Calculated properties

Crystal & Symmetry & Case & Method & Result \\
\hline
SrNi2Cu3 & P6/mmm & on the lattice of SrNi2Zn3 & MS0 & net spin moment 0.08 μB per atom \\
BaCu$_{2}$AlS$_{4}$ & I$\bar{4}$2m, No. 121 & - & DFT (PBEsol) & lowest q = 0 optical phonon frequency ν$_{opt}$ (minus sign if imaginary) 61.74 cm-1 \\
WNi$_{2}$ & Immm, No. 71 & - & DFT (r2SCAN) & bulk elastic modulus 274 GPa \\
AuNi7 & Fm-3m & - & DFT (r2SCAN) & near-Fermi-level density of states (DOS, window half-width ≈ 0.2 eV) 1.158 states/eV per atom; spin polarization near E$_{F}$ -76.98 %; maximum local spin moment 0.854 μ_B \\
Pb3Ge5 & Amm2 & on the lattice of Sn3Ge5 & PBEsol+SOC & near-Fermi-level density of states (DOS, window half-width ≈ 0.2 eV) 0.135 states/eV per atom \\
MgGaInSe$_{2}$Te$_{2}$ & C2, No. 5 & - & DFT (r2SCAN) & mass density 4.815 g/cc; ⟨d$_{NN}$⟩ 2.548 Å; length of lattice vector a 8.430 Å; unit cell dimension b 11.78 Å; cell parameter along the c axis 5.958 Å; cell angle beta (conventional cell) 133.5 deg \\
NaZnP & P6$_{3}$/mmc, No. 194 & - & RPA@r²SCAN & formation energy -0.55 eV atom⁻¹ \\
YN$_{2}$ & C2/c, No. 15 & - & DFT (PBEsol) & near-Fermi-level density of states (DOS, window half-width ≈ 0.2 eV) 0.465 states/eV per atom; Drude plasma energy ħω_p averaged over directions 4.664 eV; orientation-averaged ρλ product 11.45 10⁻¹⁶ Ω m² \\
HfZrNb2V4Ge4 & I4mm & - & DFT (r2SCAN) & volume 15.9 Å³ per atom \\
TaRhNi$_{4}$ & F$\bar{4}$3m, No. 216 & - & SevenNet-0 (machine-learned potential) & volume 12.2 Å³ per atom \\
SrIr$_{2}$Si$_{2}$ & I4/mmm, No. 139 & - & HSE03 & near-Fermi-level density of states (DOS, window half-width ≈ 0.2 eV) 0.218 states/eV per atom; G$_{VRH}$ 97.98 GPa; Young's modulus (Voigt–Reuss–Hill average) 231.5 GPa; elastic tensor component C$_{11}$ 301.4 GPa; elastic tensor component C$_{12}$ 105.3 GPa; elastic tensor component C$_{13}$ 57.63 GPa \\
Ga$_{2}$AlBN$_{4}$ & P$\bar{4}$2m, No. 111 & - & MS2 & volume 9.8 Å³ per atom \\